Crystal, Space group, Case, Theory, Result
SrTaNO2, Pm, "neutral Ta vacancy (next to 3 N and 3 O), 30-atom cell", rSCAN, net spin magnetisation per cell 1 μB; maximum site-projected spin moment 0.313 μB
LiSnS2, R-3m, "(10-10) surface, 5.4 Å film", LDA, DOS within ~0.2 eV of EF 0.127 states/eV per atom
tetragonal Au₁₄ZnIn, No. 123, "point defect Pd_Au (site 2 of 5), 1 in 28", HSE06, DOS within ~0.4 eV of EF 0.274 states/eV per atom
(100) tetragonal CaPt₃P surface, No. 107, 6.0 Å film, r2SCAN, surface energy σ 1.27 J m⁻²